At the r²SCAN level, the hafnium tantalum silicide Hf2TaSi2 (P4/mbm) shows a lattice constant a of 6.798 Å, a cell length c of 3.693 Å, a D_calc of 11.56 g/cc and a mean nearest-neighbour distance of 2.568 Å.
At the r²SCAN level, LaYGeN2O2 (P3m1) shows a lattice constant a of 3.864 Å, a cell length c of 9.195 Å, a D_calc of 5.035 g/cc and a mean nearest-neighbour distance of 2.031 Å.
At the GGA-PBEsol level, the cesium barium cadmium selenide Cs2BaCd2Se4 (C2/m) shows a lattice constant a of 17.16 Å, a cell parameter along the b axis of 4.474 Å, a cell length c of 8.550 Å, a D_calc of 5.092 g/cc, a mean nearest-neighbour distance of 2.918 Å and a conventional-cell β of 110.3 °.
At the r²SCAN level, Bi2YS4Cl (C2/m) shows a lattice constant a of 12.83 Å, a cell parameter along the b axis of 3.977 Å, a cell length c of 8.593 Å, a D_calc of 5.609 g/cc, a mean nearest-neighbour distance of 2.764 Å and a conventional-cell β of 115.1 °.
According to r²SCAN, intermetallic Ag4Al3 (I4mm) (+2.4% equibiaxial strain in (001)) has a lattice constant a of 2.925 Å, a cell length c of 27.47 Å, a D_calc of 7.239 g/cc, a mean nearest-neighbour distance of 2.821 Å, a minimum first-shell coordination distance d_min of Ag of 2.774 Å and a d_max from Ag to its first coordination shell of 2.930 Å.
At the r2SCAN+D3(BJ) level, Zr3S4Te2 (P3m1) shows a lattice constant a of 3.761 Å, a cell length c of 18.60 Å, a D_calc of 4.789 g/cc, a mean nearest-neighbour distance of 2.637 Å, a minimum first-shell coordination distance d_min of S of 2.539 Å and a d_max from S to its first coordination shell of 2.587 Å.
At the HSE level, kesterite Ag2ZnSiS4 (-4.5% equibiaxial strain in (001)) shows a lattice constant a of 5.456 Å, a cell length c of 10.94 Å, a D_calc of 4.459 g/cc, a mean nearest-neighbour distance of 2.250 Å, a minimum first-shell coordination distance d_min of Zn of 2.341 Å and a d_max from Zn to its first coordination shell of 2.341 Å. In experiments on unstrained Ag2ZnSiS4 (monoclinic, Pc), the density is 4.366 g/cm³ (calculated from X-ray cell).
According to r²SCAN, trigonal BaSi2 (P-3m1) (-3% uniaxial strain along [1-100]) has a lattice constant a of 3.974 Å, a cell length c of 5.414 Å, a D_calc of 4.254 g/cc, a mean nearest-neighbour distance of 2.699 Å, a minimum first-shell coordination distance d_min of Si of 2.400 Å and a d_max from Si to its first coordination shell of 2.431 Å. When BaSi2 (high-pressure form, EuGe2 type, P-3m1) is measured, a = 4.047, c = 5.33 Å (X-ray diffraction) and the density is 4.26 g/cm³.